Calculated properties

HSE06 on r2SCAN geometries predicts that a Ga atom (neighbours O at 1.88, 1.88 and 1.88 Å; H at 1.67 Å; nearest metal In at 3.07 Å; 1.67 Å from the defect) at an O vacancy holding one H (charge +1; as H on metal; the missing O was bonded to 1 In, 2 Ga and 1 Zn; nearest metals Ga at 2.0 Å, Ga at 2.0 Å, Zn at 2.1 Å, In at 2.4 Å and Zn at 3.7 Å) in InGaZnO₄ (amorphous, low density, 5.24 g/cm³) (remark: such values missed their lab check; a learned potential made the glass; the structure isn't a minimum in HSE06) has a ⁷¹Ga C_Q of -11.6 MHz and an electric field gradient asymmetry parameter of 0.74.